Computed values

1. Ni(CH3C(CH2)CH3)Cl adsorbed on Al-terminated Ni2Al3(10-11): optB88-vdW//rev-vdW-DF2 (remark: the same calculation in rev-vdW-DF2 missed its lab check; some starts fell apart, so it may be short-lived) formation energy taking Ni(s), CH$_4$(g), HCl(g) and H$_2$(g) as the reference states -0.20 eV
2. an interstitial N2 molecule in amorphous Ga-Zn oxide (Ga:Zn = 2:1), mean over sites beside voids, Fermi level at the conduction band minimum, against N2 gas: DD-PBE0 (remark: a learned potential made the glass; not checked against measurements; without dispersion) defect formation energy E^f[X^q] for q = 0 0.85 eV
3. CH3CO adsorbed on Rh(100): rev-vdW-DF2 (remark: this method missed its lab check) ΔE$_f$ (vs. CH$_4$(g), H$_2$O(g), H$_2$(g)) 1.05 eV
4. Ni(CH2CHCH2)Cp adsorbed on Si-terminated NiSi2(111) precovered with 5.2 CH2CHCH2 per nm², 1.15 nm² cell: rev-vdW-DF2 (remark: this method missed its lab check on clean surfaces; the search may have missed a lower arrangement of the layer) formation energy relative to gaseous Ni(CH2CHCH2)Cp -0.57 eV
5. CHCCCHCHO adsorbed on Ir(100): RPBE//rev-vdW-DF2 (remark: the same calculation in rev-vdW-DF2 missed its lab check) ΔE$_f$ (vs. CH$_4$(g), H$_2$O(g), H$_2$(g)) 7.20 eV
6. interstitial Cl in amorphous In-Ga oxide (In:Ga = 2:1), at a site where it rests at charge -1 as a chloride ion, with Cl bonded to Ga at 2.28 Å, In at 2.78 Å, In at 2.86 Å, Fermi level at the conduction band minimum, against ½Cl2: HSE06 (relaxed in HSE06) (remark: a learned potential made the glass; not checked against measurements; one site in one model) defect formation energy E^f[X^q] for q = -1 -0.24 eV
7. CNH$_2$ adsorbate on Al/Cu-terminated η2-CuAl(001) slab (axes b < c < a): r2SCAN+rVV10//rev-vdW-DF2 (remark: the same calculation in rev-vdW-DF2 missed its lab check) ΔE$_f$ (vs. CH$_4$(g), NH$_3$(g), H$_2$(g)) 2.29 eV
8. O at an interstitial site near the interface between (11$\bar{2}$0)-oriented 4H-SiC and its SiO$_2$ overlayer, 1.4 Å into the 4H-SiC from interface 1, bonded to 2 Si at charge +2, bonded to 3 Si at charge -2, Fermi level at the VBM of 4H-SiC, against O2 molecules: HSE06 (remark: one site in one model; includes a wider rearrangement of the stack; its rebonding leaves an atom further out short of a bond; the defect moves or rebonds away from this site; not checked against measurements) E^f (q = +2) -1.90 eV, E^f (q = +1) -1.96 eV
9. O-site N dopant in a-InGaZnO$_4$, at an O site originally bonded to Ga at 1.92 Å, Zn at 2.00 Å, Ga at 2.11 Å, In at 2.25 Å, Fermi level at the conduction band minimum, against ½N2 and ½O2: HISS (remark: a learned potential made the glass; not checked against measurements, and a related check on crystals missed; one site in one model; includes a lasting rearrangement of the glass) defect formation energy E^f[X^q] for q = -1 3.10 eV
10. Si vacancy near the interface of HfO$_2$/SiO$_2$ on Si$_{0.75}$Ge$_{0.25}$(001) pseudomorphically strained to Si, 1.6 Å into the Si0.75Ge0.25 from interface 4, the lower (001) face of Si0.75Ge0.25 against SiO2, at a site bonded to 4 Si, Fermi level at the VBM of Si0.75Ge0.25, against Si: HISS (remark: one site in one model; includes a wider rearrangement of the stack; not converged with the cell's size; not checked against measurements) E^f (q = 0) 2.90 eV
11. an O vacancy near the interface of Al2O3 on In-terminated InP(001), 5.8 Å into the amorphous Al2O3 from interface 1, the upper cation-terminated (001) face of InP against Al2O3, at a site bonded to 3 Al, Fermi level at the VBM of InP, against O2 molecules: r2SCAN (remark: one site in one model; not checked against measurements) E^f (q = +1) 5.05 eV, E^f (q = 0) 6.78 eV
12. near-interface Si vacancy in Al$_2$O$_3$/Si(001), 8.6 Å into the Si from interface 2, the lower (001) face of Si against Al2O3, at a site bonded to 4 Si, Fermi level at the VBM of Si, against Si: r2SCAN (remark: one site in one model; a broken-symmetry spin state; not checked against measurements) E^f (q = 0) 4.03 eV
13. near-interface Zn_Si in a-SiO$_2$/a-InGaZnO$_4$ (model 2), 5.7 Å into the amorphous SiO2 from interface 2, at a site bonded to 4 O, Fermi level at the VBM of amorphous InGaZnO4, against hcp Zn and Si: r2SCAN (remark: one site in one model; not converged with the cell's size; not checked against measurements) E^f (q = 0) 8.67 eV
14. O interstitial near the amorphous HfO$_2$/monolayer MoS$_2$ interface, 0.1 Å into the monolayer MoS2 from interface 2, bonded to 3 Hf at charge +2, bonded to 3 Hf at charge -2, Fermi level at the VBM of monolayer MoS2, against O2 molecules: HSE06+D3(BJ) (remark: one site in one model; the defect moves or rebonds away from this site; not checked against measurements) E^f (q = +2) -1.98 eV
15. interstitial H near the interfaces of Hf$_{0.5}$Zr$_{0.5}$O$_2$ over SiO$_2$ on Si(001), 1.3 Å into the amorphous SiO2 from interface 1, the upper (001) face of Si against SiO2, bonded to 1 Si at charge +1, bonded to 1 Si at charge -1, Fermi level at the VBM of Si, against H2 molecules: HSE06 (remark: one site in one model; not converged with the cell's size; its depth differs with its charge; not checked against measurements) E^f (q = -1) 1.79 eV
16. H interstitial near the amorphous SiO$_2$/monolayer MoS$_2$ interface, 5.1 Å into the amorphous SiO2 from interface 2, bonded to 1 O at charge +1, bonded to 1 Si at charge -1, Fermi level at the VBM of monolayer MoS2, against H2 molecules: HISS (remark: one site in one model; its depth differs with its charge; not checked against measurements) E^f (q = +1) -0.22 eV, E^f (q = -1) 3.94 eV
17. vacant O site near the interface of SiO$_2$ on both polar faces of Al$_{0.25}$Ga$_{0.75}$N, 5.6 Å into the amorphous SiO2 from interface 1, the metal face, (0001), of Al0.25Ga0.75N against SiO2, at a site bonded to 2 Si, Fermi level at the VBM of Al0.25Ga0.75N, against O2 molecules: r2SCAN (remark: one site in one model; not checked against measurements) E^f (q = 0) 6.44 eV
18. gallium vacancy in the vicinity of the interface between a pseudomorphic Al$_{0.5}$Ga$_{0.5}$N layer and GaN(0001), interface 1 between Ga-polar GaN (0001) and Al$_{0.5}$Ga$_{0.5}$N, 3.6 Å into the GaN, site with 4 N bonds, ε$_F$ at VBM of GaN, α-Ga reference: HISS (remark: one site in one model; the defect moves or rebonds away from this site; includes a wider rearrangement of the stack; a hybrid's energy for a metal is a doubtful reference; not checked against measurements) E^f (q = +4) 4.41 eV
19. Ga replacing Si near the interface of SiO$_2$ on the polar GaN surfaces, 3.5 Å into the amorphous SiO2 from interface 1, the Ga face, (0001), of GaN against SiO2, at a site bonded to 4 O, Fermi level at the VBM of GaN, against α-Ga and Si: HISS (remark: one site in one model; a hybrid's energy for a metal is a doubtful reference; not checked against measurements) E^f (q = 0) 6.26 eV, E^f (q = -1) 7.16 eV
20. Ge on Si's site near the interface of SiO2 on Si0.75Ge0.25(001) strained to Si, 5.8 Å into the amorphous SiO2 from interface 1, at a site bonded to 4 O, Fermi level at the VBM of Si0.75Ge0.25, against Ge and Si: HISS (remark: one site in one model; not checked against measurements) E^f (q = 0) 3.90 eV
21. an In vacancy near the interface of pseudomorphic In0.5Ga0.5As on InP(001), 2.2 Å into the In0.5Ga0.5As from interface 1, at a site bonded to 4 As, Fermi level at the VBM of In0.5Ga0.5As, against tetragonal In: r2SCAN (remark: one site in one model; the defect moves or rebonds away from this site; not converged with the cell's size; not checked against measurements) E^f (q = 0) 3.33 eV
22. interstitial H close to the a-Al$_2$O$_3$/($\bar{2}$01)-oriented β-Ga$_2$O$_3$ interface, 4.3 Å into the β-Ga2O3 from interface 1, bonded to 1 O at charge +1, bonded to 2 Ga at charge -1, Fermi level at the VBM of β-Ga2O3, against H2 molecules: r2SCAN (remark: one site in one model; not checked against measurements) E^f (q = +1) -2.12 eV, E^f (q = -1) 4.75 eV
23. an O vacancy near the interface of amorphous Al2O3 on bixbyite In2O3(001), 4.0 Å into the amorphous Al2O3 from interface 1, at a site bonded to 3 Al, Fermi level at the VBM of bixbyite In2O3, against O2 molecules: HISS (remark: one site in one model; not checked against measurements) E^f (q = +1) 2.39 eV, E^f (q = 0) 6.13 eV
24. near-interfacial O_i defect in an a-Al$_2$O$_3$/a-SiO$_2$ stack, interface 2, 0.9 Å deep in a-Al$_2$O$_3$, charge +2 with 4 Al neighbours, charge -2 with 4 Al neighbours, Fermi energy at the a-Al$_2$O$_3$ valence-band top, O$_2$-molecule reservoir: r2SCAN (remark: one site in one model; the defect moves or rebonds away from this site; not checked against measurements) E^f (q = 0) 0.85 eV, E^f (q = -2) 1.92 eV
25. SiHF adsorbed on the Pt(111) surface: optB88-vdW//rev-vdW-DF2 (remark: the same calculation in rev-vdW-DF2 missed its lab check) ΔE$_f$ (vs. HF(g), SiH$_4$(g), H$_2$(g)) -3.11 eV
26. CH$_3$CH(CH$_3$)NCCH$_3$/NiAl(100) (Al-terminated): optB88-vdW//rev-vdW-DF2 (remark: the same calculation in rev-vdW-DF2 missed its lab check) ΔE$_f$ (vs. CH$_4$(g), NH$_3$(g), H$_2$(g)) 2.30 eV
27. Al(CH$_3$)$_2$/RuAl(100) (Al termination, PF$_3$ precoverage 1.9 nm⁻²), periodic surface cell of 1.07 square nanometres: rev-vdW-DF2 (remark: this method missed its lab check on clean surfaces) formation energy, ΔE$_{form}$, using solid Al, CH$_4$ gas and H$_2$ gas as references 0.37 eV, adsorption energy relative to that on the clean surface (positive = destabilized) -0.48 eV
28. CH2CH2I adsorbed on Mo(110) precovered with 8.9 Cl per nm², 1.12 nm² cell: RPBE//rev-vdW-DF2 (remark: the same calculation in rev-vdW-DF2 missed its lab check on clean surfaces; the layer rearranges into a higher form than its reference, and a lower one may exist) ΔE$_f$ (vs. CH$_4$(g), HI(g), H$_2$(g)) 3.87 eV
29. F_i defect in amorphous Ga-Zn oxide, cation ratio Ga:Zn = 5:1, site where it relaxes to a fluoride ion in charge state -1, F coordinated to two Ga atoms at 1.94 and 1.96 Å, E$_F$ at the CBM, relative to ½F$_2$: r2SCAN (remark: a learned potential made the glass; not checked against measurements; one site in one model) defect formation energy E^f[X^q] for q = -1 -3.47 eV
30. CNH on θ-CuAl$_2$(101), Al/Cu termination: rev-vdW-DF2 (remark: this method missed its lab check) ΔE$_f$ (vs. CH$_4$(g), NH$_3$(g), H$_2$(g)) 2.15 eV
31. NH on Al-terminated D0₂₃-ZrAl$_3$(110): rev-vdW-DF2 (remark: this method missed its lab check) ΔE$_f$ [NH$_3$(g)/H$_2$(g) reference] -1.07 eV
32. cyclo[C(CH2CH3)(SiCl)CHCHCHCH] adsorbed on Co/Si-terminated CoSi2(110): r2SCAN+rVV10//rev-vdW-DF2 (remark: the same calculation in rev-vdW-DF2 missed its lab check) formation energy ΔE$_f$ with respect to gaseous CH$_4$, SiH$_4$, HCl and H$_2$ 5.36 eV